Simulation summary

r2SCANh run on BiNbO₄ (Pnna, #52) (remark: of the electrons alone, at long wavelengths) finished: refractive index = 2.28, birefringence = 0.0654
vdW-DF-cx run on tetragonal EuVO₄ (I4₁/amd, #141) finished: net moment = 1.00 μB per atom